According to DFT-PBE, PdAuSn8 [C222, no. 21] (+2% equibiaxial strain in (001)) has an a-axis length of 6.709 Å, a unit-cell parameter b of 11.93 Å, a lattice parameter c of 6.494 Å, a D_calc of 8.008 g/cm^3, an average nearest-neighbor distance ⟨d_NN⟩ of 2.851 Å and a minimum first-shell distance around Sn of 2.839 Å. According to DFT-r2SCAN, YGa4N5 [C2/m, no. 12] has an average nearest-neighbor distance at the 6-coordinate Ga site of 2.164 Å. At the DFT-PBE level, double perovskite Cs2NaScCl6 [Fm-3m, no. 225] (remark: doubtful) shows a hole effective mass m_h* harmonically averaged over directions of 1.920 m_0. According to DFT-PBE, AuCuNiSn [Pmm2] has an average DOS within approximately ±0.2 eV of the Fermi level of 0.421 states/eV per atom.